{"formula": "near-interface N-Si2 dangling bond in the Si4O5N2/Si(001) system", "case": "4.6 Å into the amorphous Si4O5N2 from interface 2, total charge 0, reaction: N-H + H′2 → N-H′ + HH′", "xc": "HISS + transition-state theory with a kT/h prefactor", "remark": "one path at one site in one model; not checked against measurements", "zero-point-corrected log10 of the reverse reaction rate in s⁻¹ at 125 °C": -29.0, "zero-point-corrected log10 of the reverse reaction rate in s⁻¹ at 400 °C": -11.6}
{"formula": "vacant N site near the interface of Si3N4 on both polar faces of Al0.25Ga0.75N", "case": "1.4 Å into the Al0.25Ga0.75N from interface 1, the metal face, (0001), of Al0.25Ga0.75N against Si3N4, total charge +2, reaction: H in the N vacancy → the vacancy + H on a nearby anion", "xc": "HISS + transition-state theory with a kT/h prefactor", "remark": "one path at one site in one model; the products have a lower arrangement; not checked against measurements", "zero-point-corrected log10 of the reverse reaction rate in s⁻¹ at 125 °C": -2.7, "zero-point-corrected log10 of the reverse reaction rate in s⁻¹ at 400 °C": 3.9}
{"formula": "Ga dangling-bond centre with two As and one O neighbours near the interface of Al2O3 and cation-terminated In0.5Ga0.5As(001)", "case": "0.5 Å into the In0.5Ga0.5As from interface 2, the lower cation-terminated (001) face of In0.5Ga0.5As against Al2O3, total charge 0, reaction: Ga• + H2O → Ga-OH + H", "xc": "LC-ωPBE + transition-state theory with a kT/h prefactor", "remark": "one path at one site in one model; the released atom ends up bonded, not free; the products have a lower arrangement; not checked against measurements", "zero-point-corrected log10 of the reverse reaction rate in s⁻¹ at 125 °C": 7.2, "zero-point-corrected log10 of the reverse reaction rate in s⁻¹ at 400 °C": 9.8}
{"formula": "V_O defect in the interface region of a-SiO2 on a-InGaZnO4, interface model 2", "case": "1.3 Å into the amorphous InGaZnO4 from interface 2, total charge +2, reaction: H in the O vacancy + H on a nearby anion → the vacancy + H2", "xc": "HISS + transition-state theory with a kT/h prefactor", "remark": "one path at one site in one model; not checked against measurements", "zero-point-corrected log10 of the reverse reaction rate in s⁻¹ at 125 °C": 10.3, "zero-point-corrected log10 of the reverse reaction rate in s⁻¹ at 400 °C": 11.6}
{"formula": "silicon dangling bond with two O back-bonds and one Si back-bond near the SiO2/Si(110) interface", "case": "1.4 Å into the amorphous SiO2 from interface 1, total charge +1, reaction: Si-H → bare Si + H in a nearby bond", "xc": "r²SCAN + transition-state theory with a kT/h prefactor", "remark": "one path at one site in one model; the same calculation in HSE06 missed its lab check", "zero-point-corrected log10 of the reverse reaction rate in s⁻¹ at 125 °C": 7.5, "zero-point-corrected log10 of the reverse reaction rate in s⁻¹ at 400 °C": 10.0}
{"formula": "near-interface N-Si2 dangling bond in the Si3N4/Si(001) system", "case": "1.6 Å into the amorphous Si3N4 from interface 2, total charge 0, reaction: N• + H2 → N-H + H", "xc": "RPBE + transition-state theory with a kT/h prefactor", "remark": "one path at one site in one model; the bonds that change differ from those named; the released atom ends up bonded, not free; a carrier stays in the bands, so the reacting atoms have another charge; not checked against measurements", "zero-point-corrected log10 of the reverse reaction rate in s⁻¹ at 125 °C": 8.1, "zero-point-corrected log10 of the reverse reaction rate in s⁻¹ at 400 °C": 10.3}
{"formula": "oxygen vacancy near the a-Al2O3/a-InGaZn4O7 interface", "case": "0.1 Å into the amorphous Al2O3 from interface 1, total charge +2, reaction: H in the O vacancy + H on a nearby anion → the vacancy + H2", "xc": "HISS + transition-state theory with a kT/h prefactor", "remark": "one path at one site in one model; an end point may not be fully relaxed; more than one step, with one saddle converged; not checked against measurements", "zero-point-corrected log10 of the reverse reaction rate in s⁻¹ at 125 °C": 10.6, "zero-point-corrected log10 of the reverse reaction rate in s⁻¹ at 400 °C": 11.7}
{"formula": "SiO2/Si0.75Ge0.25(001) interface with the Si0.75Ge0.25 strained to Si", "case": "Si dangling bond (backed by two Si and one Ge, a centre of the Pb family) near the interface, 0.9 Å into the Si0.75Ge0.25 from interface 1, total charge +1, reaction: Si-H + H on an anion → bare Si + H2", "xc": "HSE06 + transition-state theory with a kT/h prefactor", "remark": "one path at one site in one model; an end point may not be fully relaxed; this method missed its lab check", "zero-point-corrected log10 of the reverse reaction rate in s⁻¹ at 125 °C": 10.9, "zero-point-corrected log10 of the reverse reaction rate in s⁻¹ at 400 °C": 12.0}
{"formula": "Ga dangling bond back-bonded to three N atoms near the interface of Si3N4 on the polar faces of GaN", "case": "0.6 Å into the GaN from interface 1, the Ga face, (0001), of GaN against Si3N4, total charge 0, reaction: Ga• + H2 → Ga-H + H", "xc": "r²SCAN + transition-state theory with a kT/h prefactor", "remark": "one path at one site in one model; a route with other bond changes is lower; the released atom ends up bonded, not free; an end point may not be fully relaxed; not checked against measurements", "zero-point-corrected log10 of the reverse reaction rate in s⁻¹ at 125 °C": 10.5, "zero-point-corrected log10 of the reverse reaction rate in s⁻¹ at 400 °C": 11.7}
{"formula": "ordinary oxygen site in the vicinity of the interface of amorphous Al2O3 on amorphous InGa3Zn2O8", "case": "5.2 Å into the amorphous Al2O3 from interface 1, total charge +1, reaction: O-H → H on another O, sought towards the channel's middle", "xc": "HISS + transition-state theory with a kT/h prefactor", "remark": "one path at one site in one model; not checked against measurements", "zero-point-corrected log10 of the reverse reaction rate in s⁻¹ at 125 °C": 0.3, "zero-point-corrected log10 of the reverse reaction rate in s⁻¹ at 400 °C": 5.7}
{"formula": "regular Si-O bonding site near the all-amorphous interface of La2O3 on SiO2", "case": "2.7 Å into the amorphous SiO2 from interface 1, total charge 0, reaction: Si-O + H2O → Si-OH + H-O", "xc": "r²SCAN+rVV10 + transition-state theory with a kT/h prefactor", "remark": "one path at one site in one model; more than one step, with one saddle converged; not checked against measurements", "zero-point-corrected log10 of the reverse reaction rate in s⁻¹ at 125 °C": -8.4, "zero-point-corrected log10 of the reverse reaction rate in s⁻¹ at 400 °C": 0.5}
{"formula": "an O vacancy near the interface of SiO2 on the polar faces of 4H-SiC", "case": "0.9 Å into the amorphous SiO2 from interface 1, the Si face, (0001), of 4H-SiC against SiO2, total charge +1, reaction: Si-H-Si → Si-Si + H on a nearby anion", "xc": "r²SCAN + transition-state theory with a kT/h prefactor", "remark": "one path at one site in one model; the products have a lower arrangement; not checked against measurements", "zero-point-corrected log10 of the reverse reaction rate in s⁻¹ at 125 °C": -3.7, "zero-point-corrected log10 of the reverse reaction rate in s⁻¹ at 400 °C": 3.3}
{"formula": "oxygen vacancy near the interface between amorphous Al2O3 and ZnO(11-20)", "case": "0.5 Å into the amorphous Al2O3 from interface 1, total charge +2, reaction: H in the O vacancy + H on a nearby anion → the vacancy + H2", "xc": "r²SCAN + transition-state theory with a kT/h prefactor", "remark": "one path at one site in one model; the products have a lower arrangement; not checked against measurements", "zero-point-corrected log10 of the reverse reaction rate in s⁻¹ at 125 °C": 9.9, "zero-point-corrected log10 of the reverse reaction rate in s⁻¹ at 400 °C": 11.4}
{"formula": "O vacancy near the interface of orthorhombic Hf0.5Zr0.5O2(100) on amorphous Al2O3", "case": "0.0 Å into the amorphous Al2O3 from interface 1, total charge 0, reaction: among the atoms of the O vacancy + H2, a step that breaks Al-H and Al-H and forms Zr-H and Hf-H", "xc": "HSE06 + transition-state theory with a kT/h prefactor", "remark": "one path at one site in one model; a more direct path may be much lower; a higher saddle may be missing; more than one step, with one saddle converged; the products have a lower arrangement; not checked against measurements", "zero-point-corrected log10 of the reverse reaction rate in s⁻¹ at 125 °C": 1.4, "zero-point-corrected log10 of the reverse reaction rate in s⁻¹ at 400 °C": 6.3}
{"formula": "oxygen vacancy near the a-HfO2/a-InGa3Zn2O8 interface", "case": "0.1 Å into the amorphous HfO2 from interface 2, total charge +2, reaction: H in the O vacancy + H on a nearby anion → the vacancy + H2", "xc": "r²SCAN + transition-state theory with a kT/h prefactor", "remark": "one path at one site in one model; not checked against measurements", "zero-point-corrected log10 of the reverse reaction rate in s⁻¹ at 125 °C": 10.8, "zero-point-corrected log10 of the reverse reaction rate in s⁻¹ at 400 °C": 11.9}
{"formula": "DB_Si (Ge2O back-bond configuration) near the Si0.75Ge0.25(001)/SiO2/HfO2 interface (Si0.75Ge0.25 at the in-plane lattice constant of Si)", "case": "0.4 Å into the Si0.75Ge0.25 from interface 4, the lower (001) face of Si0.75Ge0.25 against SiO2, total charge 0, reaction: Si-H + H2O → Si-OH + H2", "xc": "HSE06 + transition-state theory with a kT/h prefactor", "remark": "one path at one site in one model; more than one step, with one saddle converged; the products have a lower arrangement; not checked against measurements", "zero-point-corrected log10 of the reverse reaction rate in s⁻¹ at 125 °C": -5.0, "zero-point-corrected log10 of the reverse reaction rate in s⁻¹ at 400 °C": 2.6}
{"formula": "a Ge dangling bond (backed by two O and one Ge) near the interface of GeO2 on Ge(001) (model 2)", "case": "1.1 Å into the amorphous GeO2 from interface 1, total charge 0, reaction: Ge• + HF → Ge-F + H", "xc": "r²SCAN + transition-state theory with a kT/h prefactor", "remark": "one path at one site in one model; a route with other bond changes is lower; an end point may not be fully relaxed; more than one step, with one saddle converged; not checked against measurements", "zero-point-corrected log10 of the reverse reaction rate in s⁻¹ at 125 °C": 5.1, "zero-point-corrected log10 of the reverse reaction rate in s⁻¹ at 400 °C": 8.5}
{"formula": "a Si dangling bond (backed by three Si) near the interface of HfO2/SiO2 on Si(001)", "case": "0.4 Å into the Si from interface 1, the upper (001) face of Si against SiO2, total charge +1, reaction: Si-H → bare Si + H in a nearby bond", "xc": "r²SCAN + transition-state theory with a kT/h prefactor", "remark": "one path at one site in one model; the products have a lower arrangement; the same calculation in HSE06 missed its lab check", "zero-point-corrected log10 of the reverse reaction rate in s⁻¹ at 125 °C": 6.7, "zero-point-corrected log10 of the reverse reaction rate in s⁻¹ at 400 °C": 9.4}
{"formula": "ordinary oxygen site in the vicinity of the interface of amorphous HfO2 on amorphous InGaZnO4", "case": "0.7 Å into the amorphous HfO2 from interface 2, total charge +1, reaction: O-H → H on another O, sought towards the channel's middle", "xc": "HISS + transition-state theory with a kT/h prefactor", "remark": "one path at one site in one model; not checked against measurements", "zero-point-corrected log10 of the reverse reaction rate in s⁻¹ at 125 °C": 5.5, "zero-point-corrected log10 of the reverse reaction rate in s⁻¹ at 400 °C": 8.8}
{"formula": "oxygen vacancy near the a-Al2O3/a-InGaZnO4 interface", "case": "1.4 Å into the amorphous Al2O3 from interface 2, total charge +2, reaction: H in the O vacancy + H on a nearby anion → the vacancy + H2", "xc": "HISS + transition-state theory with a kT/h prefactor", "remark": "one path at one site in one model; the end differs between HSE06 and r2SCAN; not checked against measurements", "zero-point-corrected log10 of the reverse reaction rate in s⁻¹ at 125 °C": 6.2, "zero-point-corrected log10 of the reverse reaction rate in s⁻¹ at 400 °C": 9.2}
{"formula": "regular Hf-O bonding site near the all-amorphous interface of HfO2 on In2O3", "case": "2.0 Å into the amorphous HfO2 from interface 1, total charge 0, reaction: Hf-O + H2 → Hf-H + H-O", "xc": "r²SCAN+rVV10 + transition-state theory with a kT/h prefactor", "remark": "one path at one site in one model; an end point may not be fully relaxed; the path dips below its end; the products have a lower arrangement; not checked against measurements", "zero-point-corrected log10 of the reverse reaction rate in s⁻¹ at 125 °C": 8.4, "zero-point-corrected log10 of the reverse reaction rate in s⁻¹ at 400 °C": 10.5}
{"formula": "Si(001)/Si2N2O interface", "case": "Si dangling bond (backed by three Si, a centre of the Pb family) near the interface, 0.8 Å into the Si from interface 1, total charge +1, reaction: Si-H → bare Si + H in a nearby bond", "xc": "r²SCAN + transition-state theory with a kT/h prefactor", "remark": "one path at one site in one model; the same calculation in HSE06 missed its lab check", "zero-point-corrected log10 of the reverse reaction rate in s⁻¹ at 125 °C": 2.7, "zero-point-corrected log10 of the reverse reaction rate in s⁻¹ at 400 °C": 7.1}
{"formula": "interfacial Ge dangling bond (Si₂Ge back-bonds) at SiO2 on unstrained Si0.5Ge0.5(001)", "case": "0.9 Å into the Si0.5Ge0.5 from interface 1, total charge 0, reaction: Ge• + HF → Ge-F + H", "xc": "HSE06 + transition-state theory with a kT/h prefactor", "remark": "one path at one site in one model; the released atom ends up bonded, not free; the products have a lower arrangement; not checked against measurements", "zero-point-corrected log10 of the reverse reaction rate in s⁻¹ at 125 °C": 2.6, "zero-point-corrected log10 of the reverse reaction rate in s⁻¹ at 400 °C": 7.0}
{"formula": "an N vacancy near the interface of Al2O3 on Al0.25Ga0.75N(0001)", "case": "1.5 Å into the Al0.25Ga0.75N from interface 1, the Ga face, (0001), of Al0.25Ga0.75N against Al2O3, total charge +2, reaction: H in the N vacancy → the vacancy + H on a nearby anion", "xc": "HISS + transition-state theory with a kT/h prefactor", "remark": "one path at one site in one model; the products have a lower arrangement; not checked against measurements", "zero-point-corrected log10 of the reverse reaction rate in s⁻¹ at 125 °C": 1.5, "zero-point-corrected log10 of the reverse reaction rate in s⁻¹ at 400 °C": 6.4}
{"formula": "an N dangling bond (backed by three Ga) near the interface of SiO2 on the polar faces of GaN", "case": "1.0 Å into the GaN from interface 2, the N face, (000-1), of GaN against SiO2, total charge 0, reaction: N• + H2 → N-H + H", "xc": "HISS + transition-state theory with a kT/h prefactor", "remark": "one path at one site in one model; the products have a lower arrangement; not checked against measurements", "zero-point-corrected log10 of the reverse reaction rate in s⁻¹ at 125 °C": -1.2, "zero-point-corrected log10 of the reverse reaction rate in s⁻¹ at 400 °C": 4.8}
{"formula": "an O vacancy near the interface of amorphous SiO2 on monolayer MoS2", "case": "2.5 Å into the amorphous SiO2 from interface 1, total charge +1, reaction: Si-H-Si → Si-Si + H on a nearby anion", "xc": "HSE06+D3(BJ) + transition-state theory with a kT/h prefactor", "remark": "one path at one site in one model; the products have a lower arrangement; not checked against measurements", "zero-point-corrected log10 of the reverse reaction rate in s⁻¹ at 125 °C": -12.7, "zero-point-corrected log10 of the reverse reaction rate in s⁻¹ at 400 °C": -2.0}
{"formula": "oxygen vacancy near the a-ZrO2/a-SiO2 interface", "case": "0.3 Å into the amorphous ZrO2 from interface 1, total charge +2, reaction: H in the O vacancy + H on a nearby anion → the vacancy + H2", "xc": "r²SCAN + transition-state theory with a kT/h prefactor", "remark": "one path at one site in one model; not checked against measurements", "zero-point-corrected log10 of the reverse reaction rate in s⁻¹ at 125 °C": -7.7, "zero-point-corrected log10 of the reverse reaction rate in s⁻¹ at 400 °C": 1.0}
{"formula": "oxygen vacancy near the a-HfO2/a-InGaZn4O7 interface", "case": "5.5 Å into the amorphous HfO2 from interface 2, total charge +2, reaction: H in the O vacancy + H on a nearby anion → the vacancy + H2", "xc": "HISS + transition-state theory with a kT/h prefactor", "remark": "one path at one site in one model; the H2 is bound to the site; more than one step, with one saddle converged; not checked against measurements", "zero-point-corrected log10 of the reverse reaction rate in s⁻¹ at 125 °C": 8.5, "zero-point-corrected log10 of the reverse reaction rate in s⁻¹ at 400 °C": 10.5}
{"formula": "N vacancy near the interface of Al0.25Ga0.75N strained in-plane to the GaN(0001) lattice", "case": "1.0 Å into the Al0.25Ga0.75N from interface 1, the Ga face, (0001), of GaN against Al0.25Ga0.75N, total charge +2, reaction: H in the N vacancy → the vacancy + H on a nearby anion", "xc": "HISS + transition-state theory with a kT/h prefactor", "remark": "one path at one site in one model; the products have a lower arrangement; not checked against measurements", "zero-point-corrected log10 of the reverse reaction rate in s⁻¹ at 125 °C": 2.8, "zero-point-corrected log10 of the reverse reaction rate in s⁻¹ at 400 °C": 7.1}
{"formula": "V_O defect in the interface region of a-HfO2 on a-SiO2, interface model 2", "case": "1.2 Å into the amorphous SiO2 from interface 1, total charge 0, reaction: Si-Si + a free H atom → Si• + H-Si, or a bridge of H", "xc": "HSE06 + transition-state theory with a kT/h prefactor", "remark": "one path at one site in one model; not checked against measurements", "zero-point-corrected log10 of the reverse reaction rate in s⁻¹ at 125 °C": 6.8, "zero-point-corrected log10 of the reverse reaction rate in s⁻¹ at 400 °C": 9.5}
{"formula": "near-interface Si dangling bond backed by three Si, Al2O3 on Si(001)", "case": "0.9 Å into the Si from interface 1, the upper (001) face of Si against Al2O3, total charge 0, reaction: Si• + HF → Si-F + H", "xc": "LC-ωPBE + transition-state theory with a kT/h prefactor", "remark": "one path at one site in one model; the released atom ends up bonded, not free; more than one step, with one saddle converged; not checked against measurements", "zero-point-corrected log10 of the reverse reaction rate in s⁻¹ at 125 °C": 5.9, "zero-point-corrected log10 of the reverse reaction rate in s⁻¹ at 400 °C": 9.0}
{"formula": "regular Al-O bond near the interface of amorphous Al2O3 on β-Ga2O3(-201)", "case": "1.7 Å into the amorphous Al2O3 from interface 1, total charge 0, reaction: among the atoms of Al-O + H2, a step that breaks Al-O and forms Al-H", "xc": "HISS + transition-state theory with a kT/h prefactor", "remark": "one path at one site in one model; a more direct path may be much lower; an end point may not be fully relaxed; not checked against measurements", "zero-point-corrected log10 of the reverse reaction rate in s⁻¹ at 125 °C": 7.5, "zero-point-corrected log10 of the reverse reaction rate in s⁻¹ at 400 °C": 10.0}